First-principles data

Calculations on AlIn2Ir2 [C2/m, #12] with PBEsol yield a volume per atom of 17.5 Å³/atom.
Calculations on Si5Sn [P3m1, #156] with GFN1-xTB (tight binding) yield a volume per atom of 23.4 Å³/atom.
Calculations on Co3InN [Pm-3m] with MACE-MPA-0 (machine-learned potential) yield a volume per atom of 11.3 Å³/atom.
With PET-OMAD-S (machine-learned potential), we obtain for Mg5Zr3 [I4/mmm, #139] a volume per atom of 21.5 Å³/atom.
Calculations on Co2Fe2MnSc [Imm2, #44] with PBEsol yield a volume per atom of 12.6 Å³/atom.
Calculations on Al5ScY4 [P4/mmm, #123] with r2SCAN+rVV10 yield a volume per atom of 22.3 Å³/atom.
Calculations on Al3InP2Sb2 [Cm, #8] with BEEF-vdW yield a volume per atom of 26.6 Å³/atom.
With r2SCAN, we obtain for CsScSe2 [R3m] a volume per atom of 29.4 Å³/atom.